Crystal & Space group & Functional & Remark & Highest optical phonon frequency at Γ [cm⁻¹] \\
\hline
Sc3SiC & Pm-3m & DFT (PBEsol) & without LO-TO splitting & 572 \\
Pb₇STe₆ & R3̄m & MACE-MPA-0 (machine-learned potential) & without LO-TO splitting & 202 \\